Simulation summary

formula & space group & method & orientationally averaged effective hole mass (harmonic average) [m_e] \\
\hline
Hf2ZrS4Se2 & Cm & DFT-LDA & 0.276 \\